Simulation summary

When hydrogen interstitial (H_i) in amorphous In-Si oxide with In:Si = 5:1 (155-atom model no. 4) is calculated with hybrid DFT (HSE06) (remark: a learned potential made the glass; the activation energy is too high, to judge by measurements on In-Ga-Zn oxides), the long-range migration barrier from the lowest-energy site, charge state +1 is 1.36 eV.

When V_O in a-In-Zn-O (In:Zn = 1:3) (153-atom model no. 1) is calculated with DD-PBE0 (remark: a learned potential made the glass; not checked against measurements; corrected for the glass's own relaxation), the long-range migration barrier from the lowest-energy site, charge state +2 is 1.52 eV.

When interstitial H in amorphous In-Sn oxide (In:Sn = 9:1) (153-atom sample no. 3) is calculated with DD-PBE0 (remark: a learned potential made the glass; the activation energy is too high, to judge by measurements on In-Ga-Zn oxides), the long-range migration barrier from the lowest-energy site, charge state +1 is 1.25 eV.